Computed values

With r²SCAN, we obtain for D023 MnPd3 (I4/mmm, No. 139) (under biaxial strain of -1.5% in the (001) plane) a net magnetic moment μ of 1.23 Bohr magnetons per atom.

Calculations on Ta2Ti3 (C2/m) with EAM (force field) yield a bulk modulus of 132 GPa.